Formula, Symmetry, System, Theory, Remark, Formation energy [eV]
Zr3PtS4Te4, Pm, "neutral Zr vacancy (site 2 of 3), 24-atom cell, from the pure elements", rev-vdW-DF2, doubtful: it includes the strain energy of another functional's geometry, 5.62